* hydroxylated monoclinic HfO2(-111), with 2.3 terminal OH and 2.3 bridging OH per nm², F atom (in F3S; bonded to S; F-S 1.59 Å; one of 2 alike) of reacted SF4 (split into F3S (on O) and F (on Hf)), coverage 0.76 per nm²: PBEsol ΔSCF on r²SCAN+rVV10 geometries (remark: its lab check passed, but had no case like this; other products may be lower) F 1s BE (vs. E_vac of the adsorbate-free surface, one-point calibration to experiment) 692.23 eV